Calculated properties

Compound  System  Method  Voronoi spin population of the atom [electrons]
c-elemental silicon  substitutional Pt atom next to C at an interstitial site, charge +1, spin 1/2, about Cs symmetry, nucleus: Si with 1 C at 1.81 Å, 3 Si at 2.34 to 2.44 Å and 1 Pt at 2.45 Å, 1.81 Å from the atom with the most spin  DD-PBE0 on HSE06 geometries  0.016